{"compound": "Pt_Zr substitutional defect in amorphous Ru50Zr50", "system": "site-averaged", "method": "DFT-r2SCAN", "remark": "not checked against measurements; a learned potential made the glass; only 1 site gave a value; sites were chosen for an easy hop of the host's atom", "binding energy to a neighbouring Zr vacancy (positive if they attract) [eV]": 0.02}
{"compound": "Mg_Zr substitutional defect in amorphous Zr41Si11N48", "system": "site-averaged", "method": "DFT-r2SCAN", "remark": "not checked against measurements; a learned potential made the glass; some hops differ from the host atom's; sites were chosen for an easy hop of the host's atom", "binding energy to a neighbouring Zr vacancy (positive if they attract) [eV]": -0.47, "activation energy of the vacancy hop relative to Zr's own (barrier difference less binding) [eV]": -0.98}
{"compound": "Mg_Zr substitutional defect in amorphous ZrB2", "system": "site-averaged", "method": "DFT-r2SCAN", "remark": "not checked against measurements; a learned potential made the glass; sites were chosen for an easy hop of the host's atom", "binding energy to a neighbouring Zr vacancy (positive if they attract) [eV]": 0.18, "barrier to hop into a neighbouring Zr vacancy [eV]": 0.39, "activation energy of the vacancy hop relative to Zr's own (barrier difference less binding) [eV]": -1.09}
{"compound": "Sn_Zr substitutional defect in amorphous Zr41Si11N48", "system": "site-averaged", "method": "PBEsol on r²SCAN geometries", "remark": "not checked against measurements; a learned potential made the glass; some hops differ from the host atom's; sites were chosen for an easy hop of the host's atom", "binding energy to a neighbouring Zr vacancy (positive if they attract) [eV]": 0.14}